Calculated properties

| crystal | system | theory | remark | electron affinity [eV] |
|---|---|---|---|---|
| Bi4Sb2Te9 | Ti_Sb defect in a sheet, substituted fraction x = 1/4 | HSE06 hybrid DFT | doubtful | 4.13 |